{"formula": "Rb2CuTaSe4", "sg": "Fddd, No. 70", "xc": "r2SCAN+rVV10 with independent particles and HSE06's gap, at long wavelengths", "zero-frequency birefringence at the independent-particle level": 0.178, "static refractive index in the independent-particle approximation": 2.24}